Computed values

rev-vdW-DF2 predicts that CHOH adsorbed on the (10-15) surface of ruthenium precovered with 1.2 dmbd per nm² (1.69 nm² cell, dmbd: 2,3-dimethylbutadiene) has a shortest C–Ru bond length between adsorbate and surface of 2.04 Å, an intra-adsorbate C–H bond length of 1.11 Å, an intra-adsorbate C–O bond length of 1.39 Å and an intra-adsorbate O–H bond length of 0.99 Å. rev-vdW-DF2 predicts that CHCHCHCHC adsorbed on the Al/Ru termination of RuAl(110) has a shortest C–Ru bond length between adsorbate and surface of 1.99 Å, a shortest C–Al bond length between adsorbate and surface of 2.20 Å, a shortest H–Ru bond length between adsorbate and surface of 1.75 Å, a longest C-C bond length in the adsorbate of 1.41 Å and a maximum C-H bond length within the adsorbate of 1.26 Å.